tetragonal EuCoSiN [P4/nmm] by hybrid DFT (HSE06) => computed E_gap 0.00 eV